{"formula": "CTi", "sg": "Fm-3m, cubic", "case": "P(i), P pushes one C aside and takes its lattice position, P2 atmosphere at 1 bar, barring compound formation", "xc": "RPBE on rescaled r2SCAN geometries", "remark": "not checked against measurements; the lowest interstitial has a host atom off its site, which may take a high barrier to reach; in the undisturbed crystal it would dissolve less, bind to vacancies more strongly and perhaps move faster", "common logarithm of the equilibrium P-to-host atom ratio in solid solution at 100 °C": -47.8, "common logarithm of the equilibrium P-to-host atom ratio in solid solution at 400 °C": -28.3, "common logarithm of the equilibrium P-to-host atom ratio in solid solution at 800 °C": -19.2}
{"formula": "w-Zn0.750Be0.250O with a 180° domain wall on (11-20)", "case": "armchair domain wall, single random-alloy snapshot (240 sites)", "xc": "r2SCAN+rVV10", "mean Zn bond length inside a domain [Å]": 1.957, "mean Be bond length inside a domain [Å]": 1.702, "mean Zn bond length at the domain wall [Å]": 1.954, "mean Be bond length at the domain wall [Å]": 1.692}
{"formula": "amorphous In-Zn oxide (In:Zn = 1:3)", "case": "Zn atom (bonded to 4 O; 3.91 Å from the defect) at an O vacancy holding one H (charge -1; as H on metal; the missing O was bonded to 1 In and 3 Zn; nearest metals In at 1.7 Å, Zn at 1.9 Å, Zn at 2.0 Å, Zn at 2.2 Å and Zn at 3.1 Å)", "xc": "r2SCAN", "remark": "such values missed their lab check; a learned potential made the glass; it may ionize in a larger cell; metals trap two of the electrons, and in HSE06 such forms are almost never as stable as charge +1", "⁶⁷Zn quadrupolar coupling constant C_Q [MHz]": 12.9, "EFG asymmetry parameter η": 0.47}
{"formula": "amorphous indium gallium zinc oxide with an atomic ratio of In:Ga:Zn = 2:1:3", "case": "O atom (bonded to 3 In and 1 Zn; 3.55 Å from the defect) at an O vacancy with one H 2.2 Å away (charge -1; as H on metal; the missing O was bonded to 1 Ga and 2 Zn; the metals nearest to the vacant site are In at 1.6 Å, In at 1.8 Å, Ga at 2.5 Å, Zn at 2.6 Å and Zn at 3.2 Å)", "xc": "r2SCAN", "remark": "not checked against measurements; a learned potential made the glass; the structure isn't a minimum in HSE06; metals trap two of the electrons, and in HSE06 such forms are almost never as stable as charge +1; includes a lasting rearrangement of the glass; without the cell's charged background, about 0.2 eV higher per unit of positive charge; with the core hole its sign may differ", "initial-state O 1s core-level binding energy shift relative to the O average in the defect-free film [eV]": 0.34, "initial-state O 1s core-level binding energy shift relative to the same atom in the defect-free structure [eV]": -0.13}
{"formula": "Al", "sg": "Fm-3m, cubic", "case": "freestanding 0.69 nm thick membrane with (111) surface orientation, made, thickness: 3 atomic layers, top-side adsorbate: ordered N at 7.3 atoms/nm², temperature: 300 K, transport direction: [1-21]", "xc": "RPBE on rescaled r2SCAN geometries", "remark": "not checked against measurements", "ballistic conductance per unit width at E − E_F = +0.2 eV [G₀/nm]": 7.26}
{"formula": "cubic AlAs", "case": "(C(As)–Te(As)) defect complex, charge 0, Cs symmetry, local vibrational mode: the 4th highest of 13 found about its light atoms, mostly of atoms other than the defect's C", "xc": "r2SCAN", "remark": "further local modes may be missing; may lie within the host's longitudinal optical band", "vibrational frequency in the harmonic approximation [cm^-1]": 417}
{"formula": "OH-terminated α-cristobalite SiO2(101) with 4.9 single Si-OH groups per nm²", "case": "band of the bend of OH bonded to Si (mixed with the Si-O stretch of OH bonded to Si; the higher in wavenumber of 2 such; one mode per cell) at the reacting site after the step O-HfI3* + H2S → O-HfI2(SH)* + HI (earlier: HfI4 binds at O-H and loses I as HI), computational cell 1.6 nm² in area", "xc": "rev-vdW-DF2", "remark": "not checked against measurements; the product may have lower forms", "I_IR per cell (E ⊥ surface) [km/mol]": 240}
{"formula": "elementary step Al(C2H5)2(Cp)* -> Al(C2H5)2* + (Cp)* on the Al/Ir-terminated IrAl(110) slab", "xc": "harmonic transition-state theory on r2SCAN+rVV10//rev-vdW-DF2", "remark": "the same calculation in rev-vdW-DF2 missed its lab check on barriers; an adsorbate's ring lies on the surface, and has nearly left its metal", "200 °C forward rate constant, log10(k/s⁻¹)": 4.1, "300 °C forward rate constant, log10(k/s⁻¹)": 6.0, "400 °C forward rate constant, log10(k/s⁻¹)": 7.4}
{"formula": "Ge at the coincidence interface of Cu(111) with Ta-terminated trigonal Ta2N(0001)", "case": "one solute atom per 0.72 nm², matched at 13:9 surface cells, rotated by 13.9°, Ta2N strained by -1.2% and -1.2%", "xc": "RPBE", "remark": "not checked against measurements; an idealized interface, with no sites tried inside the Ta2N", "ΔE_seg for the most stable segregation site, bulk Cu substitutional reference (negative = attractive) [eV]": -0.27}
{"formula": "clean anatase TiO2(101)", "case": "O atom (bonded to H and O; donating an H bond to O) of intact adsorbed H2O2, surface coverage 0.86 nm⁻²", "xc": "PBEsol ΔSCF on r2SCAN+rVV10 geometries", "remark": "not checked against measurements; less sure, as electrons probably drifted into a level that the hole pulls down", "ΔE_B(O 1s) relative to gas-phase H2O2 (O bonded to H and O) [eV]": -2.05}
{"formula": "Ru", "sg": "P63/mmc", "case": "adsorbed atomic S on the (0001) surface, unreconstructed, with the A step (close-packed, with a square microfacet), on the vicinal (01-19) surface with terraces 10.5 Å wide on average, between A and B steps in turn, one S per 8.1 Å of step, with S in the terrace's middle, in an fcc hollow, bonded to 3 Ru of the terrace", "xc": "PBEsol", "remark": "converged only to about 0.04 eV", "ΔΦ relative to the clean surface [eV]": 0.03}
{"formula": "Pt thermal ALD on the Pt(111) surface with Pt(acac)2 as the precursor and O2 as the co-reactant", "case": "doses: 10 Pa for 2 s then 100 Pa for 10 s, with 5 s purges, acac: acetylacetonate", "xc": "a mean-field microkinetic model on r2SCAN+rVV10//rev-vdW-DF2 (worse than guessing on published processes)", "remark": "this model missed its lab check; the model has no sink for the precursor's carbon, so any that stays limits growth", "lower limit of the ALD temperature window (scanned from 50 to 400 °C) [°C]": 325}
{"formula": "freestanding (112)-oriented tetragonal HfO2 (P42/nmc) thin film with a thickness of 8 cation layers", "case": "reference cell for hkl: 3.6 × 3.6 × 5.2 Å, adsorbate loading per face: 1 H2O per 36 Å²", "xc": "r2SCAN+rVV10", "remark": "not checked against measurements; it may have no barrier to the lower form; sensitive to the arrangement of H; only metastable; the k-mesh can miss a band edge", "ionisation potential averaged over the two faces [eV]": 7.37, "χ (mean of both faces) [eV]": 2.55}
{"formula": "amorphous InGaZnO4 with 6.9 OH/nm²", "case": "band of the bend of OH bonded to Ga and In (the lower in wavenumber of 2 such; one mode per cell) at the reacting site after the step O-H* + O-MoO2Cl* → (O)2MoO2* + HCl (earlier: MoO2Cl2 binds at O-H and loses Cl as HCl), computational cell 1.2 nm² in area", "xc": "PBEsol", "remark": "not checked against measurements; one small patch, and a learned potential made the glass; the product may have lower forms; rough, from few k-points", "IR intensity per cell summed over both in-plane directions [km/mol]": 180}
{"formula": "the reaction Si3H8* → SiH3SiH2SiH2* + H* on Ru/Si-terminated CsCl-type RuSi(110) precovered with 7.2 Cl per nm²", "case": "0.97 nm² cell", "xc": "RPBE//rev-vdW-DF2", "remark": "the barrier may be too high, as the path starts above the reactants' lowest state; the saddle has no imaginary mode on a rigid slab; the surface itself rearranges; the layer rearranges into a higher form than its reference, and a lower one may exist; any barrier to entering the layer is left out; the saddle is mainly another motion than the bond's breaking; the top lies below the separated reactants or products", "saddle-point energy with respect to the gaseous reactant [eV]": 0.89}
{"formula": "breakup of surface-bound CH3OH into adsorbed CH3 and OH fragments on the (110) face of molybdenum already carrying 2.7 CH2CHCH2 per square nanometer", "case": "slab area 1.12 × 10⁻¹⁴ cm² per cell", "xc": "r2SCAN+rVV10//rev-vdW-DF2", "remark": "not checked against measurements", "Δ_rE for separately adsorbed species [eV]": -1.93}